First-principles data

(111) surface of iridium with 25% of its fcc hollows occupied by oxygen in a 2×2 superstructure, Cl atom (in Cl3OW; bonded to W, and to Ir of the surface; one of 3 alike) of reacted WOCl4 (split into Cl3OW (on Ir and O) and Cl (on Ir)), surface coverage 0.98 nm⁻²
functional: RPBE ΔSCF on r2SCAN+rVV10 geometries
remark: not checked against measurements; other products may be lower
core-level Cl 2p3/2 binding-energy shift (relative to Cl bonded to W in gaseous WOCl4, after adding the adsorbate-free surface's work function): -1.67 eV